Computed values

| Formula | Space group | System | Functional | Shear modulus G [GPa] | Tensile modulus [GPa] | expt. |
|---|---|---|---|---|---|---|
| TiGa5Sm3O14 | P3 | - | r2SCAN | 49 | 132 | - |
| Pa2C2O | P-3m1 | - | r2SCAN | 66.4 | 176 | - |
| TaMg2N3 | C2/c | - | r2SCAN | 79 | 204 | - |
| ZnCuPt2 | Fm-3m | - | PBEsol | 66 | 180 | - |
| chromium aluminium carbide MAX phase | P63/mmc | - | r2SCAN | 133.8 | 317 | shear modulus = 121 GPa (ceramic), Young's modulus = 282 GPa (polycrystal, parallel to compaction direction, sample density 4.94 g/cm3) |
| Mn2LuB6 | Immm | - | r2SCAN | 173.7 | 409 | - |
| monazite neodymium orthovanadate | - | - | r2SCAN | 46.6 | 123 | - |
| V2CN | R-3m | - | r2SCAN | 198.5 | 485 | - |
| TaSbO4 | Pna21 | - | r2SCAN | 56.8 | 138 | - |
| KPH2Se2 | C2/c | - | r2SCAN+rVV10 | 4 | 10 | - |
| BaSm2O4 | Pnma | - | r2SCAN | 56 | 143 | - |
| Sm2VO8P | I-4m2 | - | r2SCAN | 49 | 132 | - |
| Pb2TmK | P4/mmm | no spin | r2SCAN | 21.6 | 53.2 | - |
| Ho2CF2 | P-3m1 | - | r2SCAN | 81 | 201 | - |
| AlAuS2 | R-3m | - | r2SCAN+rVV10 | 32.2 | 86.3 | - |
| Zn15Cd2Tm2 | R-3m | - | r2SCAN | 55 | 137 | - |